crystal	system	theory	remark	energy required to fully detach neutral SiCl3 without re-optimisation of either fragment [eV]
hydrogen-terminated silicon (111) surface (one H per topmost atom) after uptake of 2.6 HCl per square nanometer	recoil ejection of SiCl3 from the surface, outward momentum normal to the surface imparted to the entire SiCl3 moiety, attached via 1 Si–Si bond with its Si lying 0.82 Å beneath the topmost atom, 1.15 nm² simulation cell, 0 K	r2SCAN	this method missed its lab check on differences between elements' cohesive energies	2.84